We ran rev-vdW-DF2 on subsurface interstitial H under the Ni-terminated δ-Ni2Si(100) surface (axes b < a < c, 1.9 H atoms/nm², most stable site 2.15 to 4.3 Å deep) and found that its lowest of the three vibrational frequencies of H (host atoms fixed) is 338 cm-1, its second lowest of the three H normal-mode frequencies in a rigid host is 780 cm-1 and its frozen-host frequency of the hardest of the three vibrational modes of the hydrogen atom is 1208 cm-1.